First-principles data

* gas-phase reaction AlCl2(PH3)⁻ (weakly bound complex) → AlCl(PH3)⁻ + Cl: ωB97M-V//ωB97X-D3(BJ) (remark: not checked against measurements) E_diss at 0 K 5.31 eV